Computed values

| formula | space group | theory | density ρ [g cm⁻³] | energy above the convex hull of competing phases [meV atom⁻¹] | atomisation energy per atom [eV/atom] |
|---|---|---|---|---|---|
| NaBa2Cu3S5 | C2/m | r²SCAN | 4.59 | 34 | 4.07 |